compound & symmetry & functional & result \\
\hline
Mg6NiTe2 & P-62m & r2SCAN+rVV10 & density ρ 3.86 g/cm³; signed distance to the hull of all other phases (positive above) 118 meV per atom; atomization energy per atom 2.69 eV atom⁻¹; electronic DOS g(E$_F$) 0.38 per eV per atom \\
Sr$_3$CaTi$_4$O$_{12}$ (strontium calcium titanium oxide) & C2 & HSE06 & computed band gap in the presence of spin-orbit coupling 3.60 eV \\
TiVO$_3$ (titanium vanadium oxide) & R3c & r2SCAN & formation energy -2.98 eV atom⁻¹ \\
Ba-Ag-Zn compound BaAgZn & P$\bar{6}$m2 & r2SCAN & minimum over directions of the r2SCAN phonon-limited resistivity ρ at 300 K 21.34 μΩ-cm \\